Calculated properties

Within r²SCAN, KBi2ScO6 (space group R3) is found to have a net magnetization of 0.0 μ_B/atom.
Within a calculation of effective masses (r2SCAN on HSE06's structure, without spin-orbit coupling), LiGeBO4 (space group I-4) is found to have a hole effective mass in the lightest direction of 3.99 mₑ, a hole effective mass in the heaviest direction of 9.95 mₑ, an energy separation between the highest and second-highest valence bands at the VBM k-point of 0.35 eV, a minimum energy separation to the next conduction band for states near the CBM of 2.88 eV and a closest approach in energy of the top valence band to the next lower band around the VBM of 0.00 eV.
Within r²SCAN, Be2VN3 (space group Pna21) is found to have a formation enthalpy of -1.1 eV atom⁻¹.
Sr2H2ICl (space group P4mm) was studied in r²SCAN, where its mean atomic volume equals 23 A^3/atom.
NdAgSb2 (space group P4/nmm) was studied in r2SCAN+rVV10, from the Fermi surface, where its mean plasma energy ħω_p equals 4.61 eV.
Within r²SCAN, LaNiSiH (space group P-6m2) is found to have a formation enthalpy of -0.6 eV atom⁻¹.
Within r2SCAN+rVV10, GaSbSe (space group P3m1) is found to have a conduction-band density of states effective mass of 0.10 mₑ, an effective electron mass mn* in the direction of lowest mass of 0.12 mₑ, a largest principal value of the conduction-band effective mass tensor of 0.12 mₑ, an energy of the next band above the CBM at the same k-point, relative to the CBM of 1.06 eV, a DOS effective mass md* for holes of 1.28 mₑ and a hole effective mass in the lightest direction of 0.23 mₑ.
Within r2SCAN+rVV10, RbI2O5F (space group Pc) is found to have a mass density of 4.26 g/cm3, an energy relative to competing phases of 28 meV per atom and a cohesive energy of 3.01 eV atom⁻¹.